When monoclinic La4 O18 Ru1 Si5 [Pm] is calculated with r2SCAN meta-GGA, the density is 4.48 g/cm³ and the cohesive energy is 6.51 eV/atom.